Simulation summary

1. In4SeS3 (Pm): MS-B86bl (remark: doubtful: it includes the strain energy of another functional's geometry) energy of mixing from InS and InSe in the R-3m structure 2.254 meV/atom